Computed values

bilayer of Sb2S2O | r2SCAN+rVV10 (remark: this method failed a lab check: normal stiffness) | normal stiffness Kn: 77.3 GPa/nm
ZrO2 covered by crystalline WAlC2, interfacial oxygen 4.5 nm⁻² | r2SCAN (remark: a learned potential made the glass) | workfunction of the detached gate metal: 5.275 eV
HfO2 covered by largely disordered NiTa, interfacial oxygen 2 nm⁻² | r2SCAN with HSE06 band edges (remark: a learned potential made the glass; doubtful) | hole barrier height: 4.012 eV
WSe2/SnS van der Waals heterostructure | r2SCAN+rVV10 with HSE06 band edges (remark: this method failed a lab check: barrier for holes) | valence band offset ΔEv (positive if lower in WSe2): 0.123 eV